First-principles data

Al2O3 (space group C2/c), (001) surface
functional: DFT (PBEsol)
remark: may be polar
surface energy: 1.6 J/m2
observed: Al2O3 (phase not stated): mean surface energy = 0.905 J/m² (polycrystal)

CaYNiTaO6 (space group Pc), (010) surface, against: GaAs
functional: HSE06, as a correction to r2SCAN+U
remark: about 0.4 eV less on a face of like energy
ionisation energy by HSE06: 7.66 eV
electron affinity by HSE06: 2.54 eV